| Compound | Symmetry | Case | Theory | Remark | Electron affinity Eea calculated with a semilocal XC functional [eV] | Ionization potential (semilocal DFT) [eV] |
|---|---|---|---|---|---|---|
| cubic AsB(110) slab | - | - | r²SCAN+rVV10 | - | 3.88 | 5.22 |
| Al2As3In(010) slab | Cc | - | r²SCAN+rVV10 | - | 3.72 | 5.44 |
| AlAsGeO6(010) slab | Pmn2_1 | - | r²SCAN+rVV10 | - | 6.17 | 8.27 |
| Cs8Li5Cu3Te8 | P222 | (001) surface | r²SCAN+rVV10 | - | 0.25 | 1.73 |
| Dy11O24Y5(11-3) slab | P1 | - | r2SCAN meta-GGA | 4f levels left out | 1.66 | 6.20 |
| CsMgSScSe2(100) slab | P2/m | - | r²SCAN+rVV10 | about 1.9 eV more on a face of like energy | 1.79 | 3.18 |
| GaO4Sb(100) slab | I4_1md | - | r²SCAN+rVV10 | - | 6.44 | 8.22 |
| AsLiO6Te(10-10) slab | P321 | - | r²SCAN+rVV10 | - | 6.37 | 8.87 |